{"compound": "Mg₂SiO₄", "space_group": "Cmc2₁", "system": "Au_Si, substituted fraction x = 1/10", "method": "HSE06", "calculated widest DOS gap near the Fermi level EF [eV]": 2.652, "calculated occupied-unoccupied gap [eV]": 2.152, "total magnetic moment per cell [μ_B]": 1, "largest on-site spin moment [μ_B]": 0.414, "lab value": "undoped Mg2SiO4 (forsterite, Pnma): band gap = 8.4 eV (single crystal)"}
{"compound": "BaCdBiF", "space_group": "P4/nmm", "system": "(100) surface, 9.3 Å film", "method": "r²SCAN", "E_vac − E_CBM [eV]": 2.2}
{"compound": "BaSr2CaSb2O", "space_group": "I4mm", "system": "(100) surface, 7.4 Å film", "method": "r²SCAN", "calculated energy band gap [eV]": 0.0}
{"compound": "Pt₉ZnIn₂", "space_group": "P4/mmm", "system": "Pt_In⁰, 24 atoms per supercell", "method": "r²SCAN", "average displacement of first-nearest-neighbor atoms away from the defect site [Å]": -0.022, "maximum host-atom displacement Δr_max [Å]": 0.049}
{"compound": "MnPdO₄", "system": "F_O (next to 2 Mn and 1 Pd) in a sheet, substituted fraction x = 1/24", "method": "HSEsol", "remark": "not the ground state", "ionisation energy [eV]": 8.5}
{"compound": "CrCoP(001) surface", "space_group": "Pnma", "system": "9.9 Å thick", "method": "GGA-PBEsol", "D(E) averaged from about 0.2 eV below to about 0.2 eV above EF [states/eV per atom]": 0.889, "spin polarization P close to the Fermi level [%]": 15.32, "largest on-site spin moment [μ_B]": 2.564}
{"compound": "Nb₃MoN₄", "space_group": "P-6m2", "system": "B_N (next to 6 Nb), substituted fraction x = 1/16", "method": "AM05", "D(E) averaged from about 0.4 eV below to about 0.4 eV above EF [states/eV per atom]": 0.355}
{"compound": "AgZnPO₄(100) surface", "space_group": "I-4", "system": "7.7 Å thick", "method": "SCAN+rVV10", "remark": "doubtful: it includes the strain energy of another functional's geometry", "E_surf [J/m^2]": 0.7}
{"compound": "MgPd2Cu", "space_group": "Fm-3m", "system": "(110) surface, 4.3 Å film", "method": "r²SCAN", "mean nearest-neighbour distance [Å]": 2.574, "film thickness measured between the outermost atomic centers [Å]": 2.651, "minimum distance between any two atoms [Å]": 2.544}
{"compound": "Au₂Ag₃(010) surface", "space_group": "Immm", "system": "4.1 Å thick", "method": "r²SCAN", "E_surf [J/m^2]": 1.1}
{"compound": "α-AgAlO₂", "method": "r²SCAN", "median optical transition energy [eV]": 5.370}
{"compound": "Cd₄As₃P₅", "space_group": "P1", "method": "HSE06", "average nearest-neighbor distance around As (CN = 2) [Å]": 2.304}
{"compound": "Ni2Si", "space_group": "P4/nmm", "system": "(100) surface, 5.1 Å film", "method": "r2SCAN+rVV10", "calculated energy band gap [eV]": 0.0, "lab value": "bulk Ni2Si (Pnma): band gap = 0 eV (metallic, no gap)"}
{"compound": "Ga₂AlNP₂", "space_group": "Cm", "system": "Pᵢ⁰, 36 atoms per supercell", "method": "GGA-PBEsol", "maximum host-atom displacement Δr_max [Å]": 1.424}
{"compound": "antiperovskite Co₃SnC", "system": "Si_C, substituted fraction x = 1/7", "method": "GGA-PBEsol", "D(E) averaged from about 0.4 eV below to about 0.4 eV above EF [states/eV per atom]": 0.893, "total magnetic moment per cell [μ_B]": 0.001, "largest on-site spin moment [μ_B]": 0.000}
{"compound": "Pd₃Au₈", "space_group": "C2/m", "method": "EAM (force field)", "GH [GPa]": 33.06, "E_VRH [GPa]": 93.23, "polycrystalline Poisson's ratio ν (Hill average)": 0.410, "speed of sound (longitudinal, polycrystalline) [km s⁻¹]": 3.520, "transverse sound velocity vt of the polycrystalline aggregate [km s⁻¹]": 1.375, "Debye characteristic temperature from elastic data [K]": 182.8}